Computed values

cubic Au7 Pt1 (Fm$\bar{3}$m), neutral Au vacancy (next to 10 Au and 2 Pt), 32-atom host supercell; GAM; electronic DOS in a window of about ±0.4 eV centered on the Fermi energy: 0.275 states/eV per atom
Ti3Sn (Cmcm); LDA; electronic DOS in a window of about ±0.4 eV centered on the Fermi energy: 1.201 states/eV per atom